Calculated properties

Compound & Symmetry & Case & Method & Mean distance to the nearest neighbour [Å] & Distance between the film's outermost nuclei [Å] & Shortest distance between two atoms [Å] \\
\hline
GaAlN2 & Pmc21 & (010) surface, 10.9 Å film & PBEsol & 1.868 & 8.956 & 1.809 \\
Ge2 Mo1 Si2 W1 & C2/m, No. 12 & (100) facet, thickness t = 16.2 Å & PBE & 2.626 & 15.04 & 2.529 \\
HfZrNbN3 & I4mm & (110) surface, 4.5 Å film & PBEsol & 2.186 & 2.482 & 2.144 \\
N3 Nb2 Ta1 & Amm2, No. 38 & (010) facet, thickness t = 8.9 Å & PBE & 2.159 & 7.242 & 2.054 \\